crystal & space group & case & functional & result \\
\hline
(110) fluorite-type In$_2$Pt surface & - & film thickness 9.0 Å & DFT (PBEsol) & DOS within ~0.2 eV of E$_F$ 0.391 states/eV per atom \\
WGeSi & Cm, monoclinic & - & r2SCAN meta-GGA & average distance from W to its 10 nearest neighbors 2.662 angstrom \\